crystal	symmetry	system	method	remark	result
Li4NiPdAs4	C2/m	+1% biaxial strain in the (001) plane	PBE	-	density of states within about 0.2 eV of the Fermi energy 0.197 states/eV per atom
LaRe3Si2	P6/mmm	-	r²SCAN	doubtful	density of states within about 0.2 eV of the Fermi energy 0.666 states/eV per atom
LaPtZnGa	No. 160	-	PBE	-	density of states within about 0.2 eV of the Fermi energy 0.643 states/eV per atom; mean carrier speed at the Fermi energy 3.944 10⁵ m/s
PbSnPBi	No. 160	at 4 gigapascals	PW91	-	density of states within about 0.2 eV of the Fermi energy 0.357 states/eV per atom